| compound | symmetry | method | enthalpy of formation [eV atom⁻¹] |
|---|---|---|---|
| K2PbUS4 | P2/m | r2SCAN+rVV10 | -1.48 |